{"compound": "α-cristobalite SiO2(101) with 4.9 single silanols per nm²", "system": "gain peak (mostly the antisymmetric C-H stretch of CH3 bonded to N) in the infrared difference spectrum (after less before, reacting groups only, field normal to the surface, 20 cm-1 line width) of the step O-H* + SiMe2(NMe2)2 → O-SiMe2(NMe2)* + HNMe2, 1.6 nm² cell", "method": "r²SCAN+rVV10", "remark": "not checked against measurements; the product may have lower forms", "infrared intensity per cell of a single line as high as the gain peak [km/mol]": 15}
{"compound": "Si (001) (2×1 phase, H-capped elsewhere)", "system": "gain peak (mostly the umbrella of CH3 bonded to Ge) in the infrared difference spectrum (after less before, reacting groups only, field normal to the surface, 20 cm-1 line width) of the step SiH3CH3(g) → SiH3* + CH3* (at the two atoms of one dimer (bare Ge and bare Ge)), 2.4 nm² per periodic cell", "method": "r²SCAN+rVV10", "remark": "not checked against measurements; this method's intensities are noisy on Si and Ge, and weak ones by twofold or more; the product may have lower forms", "infrared intensity per cell of a single line as high as the gain peak [km/mol]": 1.8}